{"formula": "ZrHgSiTe", "sg": "P4/nmm", "xc": "r²SCAN+rVV10", "ΔHf [eV per atom]": -0.67}
{"formula": "monoclinic (H₃O)Cd(HCl)BrClF", "sg": "C2/m", "xc": "r²SCAN+rVV10", "ΔHf [eV per atom]": -1.16}
{"formula": "majindeite (Mg₂Mo₃O₈)", "xc": "r²SCAN+U", "ΔHf [eV per atom]": -2.29}
{"formula": "rhombohedral Bi₆MoO₁₂", "sg": "R-3", "xc": "DFT-r2SCAN", "ΔHf [eV per atom]": -1.48}
{"formula": "FeWN2", "sg": "P63/mmc", "xc": "DFT-r2SCAN", "ΔHf [eV per atom]": -0.40}
{"formula": "tetragonal CuAlP₄", "sg": "P4₁", "xc": "DFT-r2SCAN", "ΔHf [eV per atom]": -0.34}
{"formula": "orthorhombic Cs₁₂LiAg₅BiTa₅Te₂₀Se₄", "sg": "F222", "xc": "r²SCAN+rVV10", "ΔHf [eV per atom]": -0.82}
{"formula": "Cu(NO3)2", "sg": "Cmc21", "lab value": "Cu(NO3)2 (phase not stated): formation enthalpy = -303 kJ/mol (298 K)", "xc": "r²SCAN+U+rVV10", "ΔHf [eV per atom]": -0.45}
{"formula": "tetragonal YBi₂O₄Cl", "sg": "P4/mmm", "xc": "r²SCAN+rVV10", "ΔHf [eV per atom]": -2.31}
{"formula": "tetragonal CuInPb₂", "sg": "I4/mcm", "xc": "DFT-r2SCAN", "ΔHf [eV per atom]": 0.04}
{"formula": "monoclinic AgHgCdGaS₄", "sg": "Pc", "xc": "DFT-r2SCAN", "ΔHf [eV per atom]": -0.57}
{"formula": "tetragonal RuCuAl₂", "sg": "P4/mmm", "xc": "DFT-r2SCAN", "ΔHf [eV per atom]": -0.57}